## Nb₃Mo₅ intermetallic (Im3̄m), neutral niobium vacancy, 32 atoms/cell
PBEsol+DMFT results
maximum long-time d-shell magnetic moment in the paramagnetic phase: 0.090 Bohr magnetons
instantaneous d-shell moment (maximum over sites): 1.778 Bohr magnetons

## HfNbSn (I4/mmm), (001) surface, 7.6 Å film
PBEsol+DMFT results
maximum long-time d-shell magnetic moment in the paramagnetic phase: 0.087 Bohr magnetons
instantaneous d-shell moment (maximum over sites): 1.704 Bohr magnetons
quasiparticle mass enhancement 1/Z: 1.052

## Cr₂Ru₄BeSn intermetallic (P4/mmm)
PBEsol+DMFT results
maximum long-time d-shell magnetic moment in the paramagnetic phase: 2.333 Bohr magnetons
instantaneous d-shell moment (maximum over sites): 2.869 Bohr magnetons

## η-carbide-type Ti₄Ni₂O, sulfur-on-oxygen substitution, sublattice concentration 1/4
PBEsol+DMFT results
maximum long-time d-shell magnetic moment in the paramagnetic phase: 0.368 Bohr magnetons
instantaneous d-shell moment (maximum over sites): 1.659 Bohr magnetons

## Ni1 O4 Se1 (Cmcm), sulfur-on-selenium substitution, sublattice concentration 1/6
PBEsol+DMFT results
maximum long-time d-shell magnetic moment in the paramagnetic phase: 1.874 Bohr magnetons
instantaneous d-shell moment (maximum over sites): 1.911 Bohr magnetons

## CaMnF6 (Fm-3m)
PBEsol+DMFT results
maximum long-time d-shell magnetic moment in the paramagnetic phase: 2.943 Bohr magnetons
instantaneous d-shell moment (maximum over sites): 3.094 Bohr magnetons

## Mn₂SnF₆ (manganese tin fluoride) (P3̄1m)
PBEsol+DMFT results
maximum long-time d-shell magnetic moment in the paramagnetic phase: 4.912 Bohr magnetons
instantaneous d-shell moment (maximum over sites): 4.921 Bohr magnetons

## As2 La2 O2 Pd1 Zn1 (P4̄m2), neutral oxygen vacancy (site 2 of 2), 32 atoms/cell
PBEsol+DMFT results
maximum long-time d-shell magnetic moment in the paramagnetic phase: 0.045 Bohr magnetons
instantaneous d-shell moment (maximum over sites): 0.754 Bohr magnetons